Simulation summary

- LiSn3BiTe5, (11-20) film, about 9 Å thick (on the ordered crystal's own axes): HSE03 computed minimum direct band gap 0.865 eV